When natrolite (Na$_2$Al$_2$Si$_3$O$_{10}$·2H$_2$O) is calculated with DFT (r2SCAN), the powder SHG coefficient is 0.13 pm/V, the max. d$_{SHG}$ (all polarizations parallel) is 0.18 pm/V and the Miller's delta is 0.074 pm/V.

When rhombohedral VAg$_3$SeS$_3$ (R3m) is calculated with DFT (r2SCAN), the powder SHG coefficient is 5.30 pm/V, the max. d$_{SHG}$ (all polarizations parallel) is 9.93 pm/V and the Miller's delta is 0.051 pm/V.

We ran DFT (r2SCAN) on half-Heusler TiNiSn (F-43m) and found that its powder SHG coefficient is 19.9 pm/V, its max. d$_{SHG}$ (all polarizations parallel) is 27.2 pm/V, its index of refraction (n) is 4.631 and its Miller's delta is 0.002 pm/V.

We ran DFT (r2SCAN) on Ag2BeSiS4 (I-4, tetragonal) and found that its powder SHG coefficient is 7.84 pm/V, its max. d$_{SHG}$ (all polarizations parallel) is 10.7 pm/V and its Miller's delta is 0.068 pm/V.

We ran DFT (r2SCAN) on Li3VO4·8H2O (P1) and found that its powder SHG coefficient is 0.99 pm/V, its max. d$_{SHG}$ (all polarizations parallel) is 1.55 pm/V and its Miller's delta is 0.380 pm/V.

When BaHfSi3O9 (P-6c2, hexagonal) is calculated with DFT (r2SCAN), the powder SHG coefficient is 0.30 pm/V, the max. d$_{SHG}$ (all polarizations parallel) is 0.43 pm/V and the Miller's delta is 0.050 pm/V.

When tetragonal In$_5$AgSe$_8$ (P$\bar{4}$2m) is calculated with DFT (r2SCAN), the powder SHG coefficient is 42.5 pm/V, the max. d$_{SHG}$ (all polarizations parallel) is 58.1 pm/V and the Miller's delta is 0.167 pm/V.

When KZn4Sb3O12 (R3) is calculated with DFT (r2SCAN), the powder SHG coefficient is 1.15 pm/V, the max. d$_{SHG}$ (all polarizations parallel) is 1.67 pm/V and the Miller's delta is 0.056 pm/V.